r²SCAN predicts that TiPdP (Pnma) has a shear modulus of 67.7 GPa, a Young's modulus of 179 GPa, a Poisson ratio of 0.32, a density of 7.13 g/cm³, a hydrostatic bulk modulus of 170 GPa and a universal anisotropy index of 0.49.
r²SCAN gives NiAs-type chromium monoantimonide (P63/mmc) an absorption of a small sphere in water (400 to 700 nm) of 12 μm²/μm³ and an absorption of a small sphere in water (700 to 1350 nm) of 5.6 μm²/μm³.
r²SCAN predicts that tetragonal MgTaRhIr (I-4m2) has a resistivity times mean free path along worst axis of 112 ×10⁻¹⁶ Ω m².
r²SCAN gives Hf2GaAl5 (Pbam) a states at the Fermi level of 0.40 per eV per atom.
r²SCAN gives tetragonal ZrPd6Ag (P4/mmm) a plasma frequency of 4.38 eV, a rms Fermi velocity of 4.27 ×10⁵ m/s, a resistivity times mean free path of 13.2 ×10⁻¹⁶ Ω m², a lowest plasma frequency of 3.89 eV, a highest plasma frequency of 4.61 eV and a resistivity times mean free path along best axis of 12.4 ×10⁻¹⁶ Ω m².
r²SCAN with spin–orbit coupling gives KCdBr2Cl (P21/m) a r2SCAN gap with the coupling of 3.61 eV.
r²SCAN gives monoclinic BaSc2F8 (C2) a bulk over shear modulus of 1.98, a longitudinal sound speed of 4.57 km/s, a transverse sound speed of 2.51 km/s, a mean sound speed of 2.80 km/s, a Debye temperature of 339 K and a minimum lattice thermal conductivity of 0.88 W/(m K).
r²SCAN+U+rVV10 gives monoclinic K2CdCrCl6 (P21/c) a magnetisation of 0.19 T.
r²SCAN predicts that LiCr2S4 (Fd-3m) has a magnetisation of 0.47 T and a spin polarisation at Fermi level of 91 %.
HSE06 gives monoclinic C4H10CoKN2O7 (P2/c) a calculated band gap of 5.2 eV.
r²SCAN with spin–orbit coupling predicts that orthorhombic BaLaAgTe2S (Cmcm) has a valence spin splitting of 0.00 meV, a valence spin splitting coefficient α of 0.00 eV Å, a conduction spin splitting of 0.00 meV and a conduction spin splitting coefficient α of 0.00 eV Å.
r²SCAN gives monoclinic Ca4Pd2Al3 (C2/m) a states at the Fermi level per eV per atom of its element (Ca 3d) of 0.44, a states at the Fermi level per eV per atom of its element (Pd 4d) of 0.19 and a states at the Fermi level per eV per atom of its element (Al 3p) of 0.59.